DFT results

* Al3RuSc2 (#194), (11-20) surface: r2SCAN meta-GGA electron work function 3.94 eV
* Ir3Zr5 (#178), (11-22) surface: r2SCAN meta-GGA electron work function 3.83 eV
* 2H-NbS2 (#194), (0001) surface: r2SCAN meta-GGA electron work function 6.24 eV
* BiCdNa (#62), (100) surface: r2SCAN+rVV10 electron work function 2.89 eV
* K3Mn2O8 (R-3m), (0001) surface: r2SCAN meta-GGA electron work function 3.76 eV
* Mg6GaGe2 (Immm), (013) surface: r2SCAN meta-GGA electron work function 3.65 eV
* Pd15P2 (R-3), (20-25) surface: r2SCAN meta-GGA electron work function 5.01 eV
* AsCV2 MAX phase, (0001) surface: r2SCAN meta-GGA electron work function 5.46 eV
* Ce3TlO (Pm-3m), (110) surface: r2SCAN+rVV10 electron work function 3.01 eV
* AlGe2Rh2 (#164), (11-20) surface: r2SCAN meta-GGA electron work function 4.79 eV
* Ni4PtU (#216), (100) surface: r2SCAN meta-GGA electron work function 4.70 eV
* Zr5Sn3N (P63/mcm), (21-30) surface: r2SCAN meta-GGA electron work function 4.37 eV
* CrB-type CoTh, (010) surface, without spin polarization: r2SCAN meta-GGA electron work function 2.69 eV
* CuZr2 (#12), (100) surface: r2SCAN meta-GGA electron work function 3.86 eV
* D022 HfAl3 (I4/mmm), (101) surface: r2SCAN meta-GGA electron work function 4.37 eV
* NaCl-type ScSe, (100) surface: r2SCAN meta-GGA electron work function 3.11 eV